DFT results

Crystal & Case & Method & Remark & Result \\
\hline
aluminum nitride & H interstitial next to a substitutional Hf impurity at the Al site, charge 0, atom: N with 4 Al at 1.91 to 1.94 Å, 3.0 Å from the defect & r2SCAN ΔSCF & such values missed their lab check & core-level N 1s binding-energy shift (relative to the perfect crystal) 0.31 eV; initial-state part of the N 1s shift (relative to the perfect crystal) 0.44 eV; final-state (screening) part of the N 1s shift (relative to the perfect crystal) -0.13 eV \\
bare monoclinic HfO2(-111) & N atom (in C6H4N3; bonded to 2 N, and to Hf of the surface) of reacted benzotriazole (split into C6H4N3 (on Hf) and H (on O)), coverage 0.76 per nm² & r2SCAN ΔSCF on r2SCAN+rVV10 geometries & not checked against measurements; other products may be lower & core-level N 1s binding-energy shift (relative to N bonded to 2 N in gaseous benzotriazole) -0.93 eV; initial-state part of the N 1s shift (relative to N bonded to 2 N in gaseous benzotriazole) 0.58 eV; final-state (screening) part of the N 1s shift (relative to N bonded to 2 N in gaseous benzotriazole) -1.51 eV \\